Calculated properties

Crystal	Space group	Method	Result
cubic Fe₂BeP	Fm-3m	r2SCAN meta-GGA	Im ε_inter at ħω = 3 eV 15; Im ε_inter at ħω = 5 eV 3.5
LaAgAl4Ge2	R-3m	r2SCAN meta-GGA	Im ε_inter at ħω = 3 eV 16; Im ε_inter at ħω = 5 eV 7.8
hexagonal Ti₂Fe₃Si	P6₃/mmc	r2SCAN meta-GGA	Im ε_inter at ħω = 0.5 eV 84; Im ε_inter at ħω = 0.75 eV 51; Im ε_inter at ħω = 1 eV 46; Im ε_inter at ħω = 1.25 eV 40; Im ε_inter at ħω = 1.5 eV 33; Im ε_inter at ħω = 2 eV 28
Sr2ScAu3Sn4	P-4m2	r2SCAN meta-GGA	Im ε_inter at ħω = 0.5 eV 37; Im ε_inter at ħω = 0.75 eV 24; Im ε_inter at ħω = 1 eV 22; Im ε_inter at ħω = 1.25 eV 20; Im ε_inter at ħω = 1.5 eV 20; Im ε_inter at ħω = 2 eV 15
cubic CaYMgZn	F-43m	r2SCAN meta-GGA	Im ε_inter at ħω = 0.5 eV 49; Im ε_inter at ħω = 0.75 eV 28; Im ε_inter at ħω = 1 eV 22; Im ε_inter at ħω = 1.25 eV 17; Im ε_inter at ħω = 1.5 eV 11; Im ε_inter at ħω = 2 eV 11
orthorhombic Ca₃Pd₂Au	Cmmm	r2SCAN meta-GGA	Im ε_inter at ħω = 0.5 eV 23; Im ε_inter at ħω = 0.75 eV 31; Im ε_inter at ħω = 1 eV 38; Im ε_inter at ħω = 1.25 eV 39; Im ε_inter at ħω = 1.5 eV 22; Im ε_inter at ħω = 2 eV 7.0
hexagonal Ti₄ZnInO₂	P-6m2	r2SCAN meta-GGA	Im ε_inter at ħω = 0.5 eV 66; Im ε_inter at ħω = 0.75 eV 51; Im ε_inter at ħω = 1 eV 35; Im ε_inter at ħω = 1.25 eV 32; Im ε_inter at ħω = 1.5 eV 31; Im ε_inter at ħω = 2 eV 22
Hf2CuB2	Cmmm	r2SCAN meta-GGA	Im ε_inter at ħω = 0.5 eV 36; Im ε_inter at ħω = 0.75 eV 23; Im ε_inter at ħω = 1 eV 20; Im ε_inter at ħω = 1.25 eV 17; Im ε_inter at ħω = 1.5 eV 15; Im ε_inter at ħω = 2 eV 11
cubic MgHfCoIr	F-43m	r2SCAN meta-GGA	Im ε_inter at ħω = 3 eV 11; Im ε_inter at ħω = 5 eV 11
tetragonal SrRuOsP₂	I-4m2	r2SCAN meta-GGA	Im ε_inter at ħω = 0.5 eV 12; Im ε_inter at ħω = 0.75 eV 12; Im ε_inter at ħω = 1 eV 12; Im ε_inter at ħω = 1.25 eV 11; Im ε_inter at ħω = 1.5 eV 13; Im ε_inter at ħω = 2 eV 13
rhombohedral NiGaTe	R-3m	r²SCAN+rVV10	Im ε_inter at ħω = 3 eV 12; Im ε_inter at ħω = 5 eV 9.2
Co3As	Cmcm	r2SCAN meta-GGA	Im ε_inter at ħω = 0.5 eV 58; Im ε_inter at ħω = 0.75 eV 54; Im ε_inter at ħω = 1 eV 45; Im ε_inter at ħω = 1.25 eV 37; Im ε_inter at ħω = 1.5 eV 32; Im ε_inter at ħω = 2 eV 22